Computed values

Task: estimate the r²SCAN+rVV10 shifted to the HSE06 gap result for Hg3K2Ge2Se8 (#41).
Answer: n (E ∥ a, λ = 589 nm) 2.87, n (E ∥ b, λ = 589 nm) 2.90 and RI at 589 nm (along c) 2.53

Task: estimate the r²SCAN result for TaBaS3 (#62).
Answer: ρ × λ (worst axis) 21.6 ×10⁻¹⁶ Ω m²

Task: estimate the r²SCAN result for AgRbSeO4 (#173).
Answer: V_zz(Se) -1.02 ×10²¹ V/m² and η_Q(Se) 0.00

Q: What does r²SCAN give for Y3Sc2Ga3O12 (Ia-3d)?
A: The 4p orbital population per Ga atom (occupied states) is 0.8, the occupied Ga 4p band center relative to the valence band maximum is -2.92 eV, the 2p orbital population per O atom (occupied states) is 5.0 and the occupied O 2p band center relative to the valence band maximum is -1.71 eV.

Task: estimate the r²SCAN+rVV10 shifted to the HSE06 gap result for ZrCu2Cs2S4 (#21).
Answer: RI (long-wavelength limit) 2.25, electronic dielectric constant 5.06, real part of the complex refractive index at 589 nm 2.37, long-wavelength refractive-index anisotropy 0.153, double refraction for 589 nm light 0.192 and Abbe number (ν_d) 14

Q: What does r²SCAN give for Sn2Hf6Ge (#189) (remark: metallic, and in good metals electrons carry most of the heat)?
A: The bulk/shear modulus ratio is 1.81, the v_l is 4.31 km s⁻¹, the speed of sound (transverse waves) is 2.43 km s⁻¹, the average elastic wave velocity v_m is 2.70 km s⁻¹, the Debye temperature θ_D is 291 K and the minimum phonon thermal conductivity is 0.67 W/m-K.

Task: estimate the r²SCAN result for AgTlO2 (#166).
Answer: real dielectric function ε_1(633 nm) 7.4 and imaginary relative permittivity (2nk) at 633 nm 0.82

Q: What does r²SCAN give for RhYbGe (#62)?
A: The shortest Rh–Ge distance is 2.51 Å and the shortest Yb–Rh distance is 2.97 Å.

Q: What does r²SCAN give for In2AgBa2 (#12)?
A: The ρ × λ (worst axis) is 44.7 ×10⁻¹⁶ Ω m².

Task: estimate the r²SCAN+rVV10 shifted to the HSE06 gap result for AgLiBr4 (#15).
Answer: theoretical absorption onset relative to the band gap 0.23 eV, direct optical absorption onset E_onset at 10 μm⁻¹ 1.48 eV and η_max of an ideal 0.5 μm thick solar cell (direct transitions only) 26.4 %

Q: What does r²SCAN give for GaCu5Zr6 (#71)?
A: The μ_0M_s is 0.20 T and the Fermi-level spin polarization is -51 %.

Task: estimate the r²SCAN result for Pt4Pd3Ti (#139).
Answer: ΔH_f -0.49 eV/atom

Task: estimate the r²SCAN result for Ir2CoFe (#119).
Answer: theoretical band gap 0.00 eV

Q: What does r²SCAN give for Ba3Au3Zn8 (C2/m)?
A: The ΔH_f is -0.36 eV/atom.

Task: estimate the r²SCAN result for Pd3RhLa2P4 (#115).
Answer: ρ × λ (worst axis) 51.8 ×10⁻¹⁶ Ω m²

Q: What does r²SCAN give for Zn6Co6Sc (#71)?
A: The mean Bader atomic volume of scandium is 11.2 Å³, the mean Bader atomic volume of cobalt is 12.9 Å³ and the mean Bader atomic volume of zinc is 13.7 Å³.